| crystal | symmetry | system | functional | remark | result |
|---|---|---|---|---|---|
| chalcopyrite SnCdP$_{2}$ | - | - | GGA-PBEsol | without LO-TO splitting | highest optical phonon frequency at Γ 339 cm⁻¹ |
| Si$_{2}$GeO$_{6}$ | C222 | +2% equibiaxial strain in (001) | PET-OMAD-S (machine-learned potential) | - | atomic volume 14.9 Å^3/atom |
| Ni$_{2}$PtIrSi$_{4}$ | Pm | - | GGA-PBE | - | lattice parameter a 5.336 angstrom; cell parameter along the b axis 3.494 angstrom; unit-cell parameter c 5.875 angstrom; ρ 9.354 g/cm^3; average distance from each atom to its closest neighbor 2.366 angstrom; angle between the a and c axes of the conventional cell 90.29 ° |
| Na4BaN2 | I41/amd | - | PET-OMat-S+D3(BJ) (machine-learned potential) | - | atomic volume 21.4 Å^3/atom |
| bct In | - | at 4 gigapascals | r²SCAN | - | density of electronic states g(E) within roughly 0.2 eV on either side of the Fermi level 0.408 states/eV per atom; Fermi velocity averaged over the Fermi surface 16.19 10⁵ m/s |
| Mg$_{6}$S$_{4}$SeTe | P3m1 | - | PBEsol+D3(BJ) | doubtful: it includes the strain energy of another functional's geometry | formation enthalpy -1.29 eV/atom |
| Zr$_{2}$SrSnO$_{6}$ | Amm2 | - | GGA-PBEsol | - | conduction-band effective mass 0.71 mₑ |
| Cs3TiF7 | P4/mbm | +1.2% biaxial strain in the (001) plane | GGA-PBE | - | strain energy 0.444 meV/atom; average of the two in-plane principal stresses (tension taken as positive) 0.276 GPa |